According to DFT-PBE, the chromium nickel silicide CrNiSi [Pnma, no. 62] has a calculated gap between occupied and unoccupied bands at the sampled k-points (may overestimate the band gap, reported as 0 below 0.1 eV) of 0.00 eV.